DFT results

compound; space group; case; method; remark; calculated energy gap [eV]; lab value
TiHg2Cu3 intermetallic; P-3m1; -; hybrid DFT (HSE06); -; 0.0; -
Cd2GeSe4; I-4; -; WC; -; 0.7; -
K2NaBi; P63/mmc; -2% biaxial strain in the (0001) plane; hybrid DFT (HSE06); -; 0.4; -
Ta4N3 (tantalum nitride); I4/mmm; +2.4% [001] uniaxial strain; DFT (LDA); -; 0.0; -
Mg2Cd5S7 (magnesium cadmium sulfide); R3m; -; SCAN0; -; 3.4; -
Mg3Hg2ZnS6; P3m1; on the lattice of Cd3Hg2ZnS6; DFT (LDA); -; 0.5; -
Ti3Ru3GeSi2; P-62m; -; OFR2; -; 0.0; -
TlVBr6 (thallium vanadium bromide); C2/m; -; hybrid DFT (HSE06); doubtful: it relaxed to a cell whose proportions differ from the given one's by over 8%; 1.1; -
Cu3PS4; Pmn21; -0.8% equibiaxial strain in (001); hybrid DFT (HSE06); -; 2.3; -
AuAg intermetallic; P-3m1; -; DFT (r2SCAN); -; 0.0; -
WSnO4 (tungsten tin oxide); Pnna; +1% equibiaxial strain in (001); hybrid DFT (HSE06); doubtful: two programs disagree under PBEsol; 2.5; unstrained WSnO4 (α, Pnna): band gap 1.7 eV (approximate)
double perovskite MgLa2GeO6; -; +3% [11-20] uniaxial strain, lateral dimensions fixed; hybrid DFT (HSE06); -; 5.9; -
NbGa; P21/m; -; AM05; -; 0.0; -
rock-salt BaTe; Fm-3m; -; hybrid DFT (HSE06); -; 2.3; -
CsCuCdTe2 (cesium copper cadmium telluride); Cmme; -; PBE0; -; 3.3; -
Li2HgSiS3Se; Cm; -; B1WC; -; 2.6; -
CuInSTe; I212121; -; r2SCAN+SOC; doubtful: the gap is so narrow that the bands may be crossed or inverted; 0.1; -
ordered Sr3Si0.5Ge0.5O; Imm2; pressurized to 2 GPa; hybrid DFT (HSE06); -; 0.5; -
Ag2HgSnSe4; I-42m; -; MS2; -; 0.0; -
HgMoO4; C2/c; -; DFT-PBEsol; -; 2.1; -
CsGaNH; P3m1; -; M06; -; 2.8; -
LiVCoAl intermetallic; F-43m; -; PBEsol+DMFT; -; 0.2; -
Sc4TiNbIn6 intermetallic; I4/mmm; -; optB86b-vdW; -; 0.0; -
CaAgI2Br; C2; -; GW (G₀W₀@r2SCAN); -; 4.1; -